* tetragonal Al3Zr (P4/mmm, tetragonal): LDA theoretical VBM–CBM gap 0.00 eV [measured: Al3Zr (tetragonal, I4/mmm): band gap 0 eV (a metal, no gap)]
* C40 CrSi2 (P6222, hexagonal), +1.5% uniaxial strain along [11-20]: GW (G0W0@HSE06) theoretical VBM–CBM gap 0.76 eV [measured: unstrained CrSi2 (P6222): band gap 0.3 eV (approximate value)]
* tetragonal ScNb2Mn3 (P4/mmm, tetragonal), at 8 GPa: r²SCAN+SOC theoretical VBM–CBM gap 0.00 eV
* Al2Rh (Pmmm): HSE06 theoretical VBM–CBM gap 0.00 eV